m-hafnium oxide, complex of La incorporated on the Hf sublattice and Y incorporated on the Hf sublattice (La_Hf–Y_Hf), charge -1, spin 1/2, about C1 symmetry, nucleus: Hf with 7 O at 2.01 to 2.33 Å, 2.06 Å from the atom with the most spin by r²SCAN on HSE06 geometries (remark: this charge is never the stable one; the isotropic part lacks core polarization) → ¹⁷⁷Hf isotropic hyperfine parameter a_iso -21.3 MHz, ¹⁷⁷Hf dipolar HFC A_dip (A∥ = A_iso + 2A_dip) -1.05 MHz
HZO (HfZrO4) (Pc), Rh incorporated on the Hf sublattice (Rh_Hf), polar orthorhombic phase, Hf and Zr in alternate (001) planes, charge 0, spin 1/2, about C1 symmetry, nucleus: Hf with 7 O at 2.02 to 2.35 Å, 3.44 Å from the atom with the most spin by DD-PBE0 on HSE06 geometries (remark: hardly checked against measurements for such a metal; the isotropic part lacks core polarization) → ¹⁷⁷Hf isotropic hyperfine parameter a_iso 2.62 MHz, ¹⁷⁷Hf dipolar HFC A_dip (A∥ = A_iso + 2A_dip) 0.53 MHz